DFT results

Calculations on the (Nb_{Zr}–Sc_{Zr}) defect complex in monoclinic ZrO₂ (charge -1, spin 1/2, about C1 symmetry, nucleus: Zr with 7 O at 2.04 to 2.29 Å, 3.41 Å from the atom with the most spin) with DD-PBE0 on HSE06 geometries (remark: hardly checked against measurements for such a metal; the isotropic part lacks core polarization) yield a ⁹¹Zr anisotropic hyperfine coupling constant b (A∥ = a + 2b) of 0.69 MHz.
Calculations on the (C_{O}–Sc_{Hf}) defect complex in HfZrO₄ (space group Pc) (polar orthorhombic phase, Hf and Zr in alternate (001) planes, charge 0, spin 1/2, on the O site with 2 Hf and 1 Zr at a mean 2.11 Å, about C1 symmetry, nucleus: Zr with 6 O at 2.04 to 2.34 Å and 1 C at 2.36 Å, 2.36 Å from the atom with the most spin) with r²SCAN on HSE06 geometries (remark: this charge is never the stable one; the isotropic part lacks core polarization; in a test radical the isotropic part was over 25% off the all-electron value) yield a ⁹¹Zr anisotropic hyperfine coupling constant b (A∥ = a + 2b) of -8.50 MHz.